the first intermediate in the aqueous cleavage of the Si-N bond of Si(NH2)3-NHSiH3 (a cluster model of silicon nitride) by F⁻, 3 further explicit waters, etchant at 1 mol/L, associative path; at this point: adduct / B3LYP-D4/C-PCM / length of the Si–N bond to the leaving group: 1.762 Å / Si–F bond distance (new bond): 1.811 Å / ∠(new ligand–central atom–leaving group): 86 °
amorphous Al2O3 film surface with an areal OH density of 7.2/nm², reaction W(CO)6 → W(CO)5* + CO at a full inhibitor layer of aniline (bound by aniline + OH* → C6H6N* + H2O; 4.5 per nm²), 1.11 nm² cell / HSE06-D3(BJ)//r²SCAN+rVV10 (remark: not checked against measurements; from a constrained structure, not a true saddle; one patch of a glass that a learned potential made; the slab has a lower form) / ETS − E(separated reactants): 7.21 eV / ETS − EIS, with the adsorbed state as initial state (IS): 7.64 eV / transition-state destabilization by the inhibitor (positive if raised), inhibited minus uninhibited surface at their respective best sites: 6.74 eV
amorphous In2O3 (a-In2O3), In atom (with a share of the trapped electrons; neighbours O at 2.07, 2.12, 2.17 and 2.50 Å; nearest metal In at 2.89 Å; 1.9 Å from the defect) at an O vacancy holding one H (charge -1; as H on metal; the missing O was bonded to 3 In; nearest metals In at 1.4 Å, In at 1.9 Å, In at 2.3 Å, In at 3.1 Å and In at 3.8 Å) / HSE06 on r²SCAN geometries (remark: such values missed their lab check, which had only other elements; a learned potential made the glass; metals trap two of the electrons, and in HSE06 such forms are almost never as stable as charge +1; the sign means little, as η is near 1) / ¹¹⁵In quadrupolar coupling constant C_Q: -168 MHz / electric field gradient asymmetry parameter: 0.94
CH3 adsorbed on Al-terminated RuAl(100) / optB88-vdW//rev-vdW-DF2 (remark: the same calculation in rev-vdW-DF2 missed its lab check on binding energies) / harmonic-oscillator adsorption free energy at 10 Pa, 200 °C: -1.22 eV / harmonic-oscillator adsorption free energy at 10 Pa, 300 °C: -1.00 eV / harmonic-oscillator adsorption free energy at 10 Pa, 400 °C: -0.78 eV